| Compound | Case | Theory | Remark | net Mo GPC at 400 °C [atoms/nm²] | net Si GPC at 400 °C [atoms/nm²] |
|---|---|---|---|---|---|
| MoSi2 deposited by thermal ALD (Mo(CO)6 pulse, then SiH3CH3 pulse) on Mo/Si-terminated tetragonal MoSi2(110) | doses: 10 Pa for 2 s then 100 Pa for 10 s, with 5 s purges | a mean-field microkinetic model on rev-vdW-DF2 (worse than guessing on published processes) | this model missed its lab check; growth from the precursor alone may be false; the model has no sink for the precursor's carbon, so any that stays limits growth; saturation is unsure, as dense layers rebuild the surface; no growth of MoSi2, with solid C favoured; that may be false, as this functional puts deposition too far uphill; the precursor alone deposits more if its residues can form a compound | 0.00 | 0.00 |